First-principles data

crystal & case & theory & remark & lower limit of log10 of the uptake rate on H-terminated SiGe over that on SiO2 (400 °C) & lower limit of log10 of the uptake rate on H-terminated SiGe over that on SiO2 (500 °C) & lower limit of log10 of the uptake rate on H-terminated SiGe over that on SiO2 (600 °C) & upper limit of log10 of the uptake rate on H-terminated SiGe over that on SiO2 (400 °C) & upper limit of log10 of the uptake rate on H-terminated SiGe over that on SiO2 (500 °C) & upper limit of log10 of the uptake rate on H-terminated SiGe over that on SiO2 (600 °C) \\
\hline
H-terminated Si₀.₅Ge₀.₅(100)(2×1) (one H per dimer atom) vs. amorphous SiO₂ with 4.1 OH/nm² & initial uptake of SiCl4 with no inhibitor, precursor gas at 10 Pa & transition-state theory on r2SCAN+rVV10 (no better than guessing on published processes) & this method missed its lab check on sticking probabilities; first steps on ideal surfaces, not a film's selectivity; one patch of a glass that a learned potential made; the limits are for a further step that takes 1 s or no time; the reference surface relaxed to a lower form; the slab has a lower form; this approach missed its lab check on selectivity & -6.8 & -5.8 & -5.0 & -4.7 & -4.0 & -3.4 \\